Task: estimate the DD-PBE0 on HSE06 geometries result for Ag at a substitutional site in Si-I (charge -2, spin 1/2, about C1 symmetry, nucleus: Si with 3 Si at 2.31 to 2.36 Å and 1 Ag at 2.40 Å, 3.79 Å from the atom with the most spin) (remark: the isotropic part lacks core polarization).
Answer: ²⁹Si isotropic hyperfine coupling constant -85.1 MHz and axial spin-dipolar term b of the ²⁹Si A-tensor (A∥ = a_iso + 2b) -15.4 MHz

Task: estimate the DD-PBE0 on HSE06 geometries result for a pair made of Mg replacing Si and a N vacancy in β-Si3N4 (P6_3/m, hexagonal) (charge -2, spin 1/2, on the N site with 3 Si at a mean 1.73 Å, about Cs symmetry, nucleus: Si with 3 N at 1.78 Å, with the most spin) (remark: the isotropic part lacks core polarization).
Answer: ²⁹Si isotropic hyperfine coupling constant -846 MHz and axial spin-dipolar term b of the ²⁹Si A-tensor (A∥ = a_iso + 2b) -33.1 MHz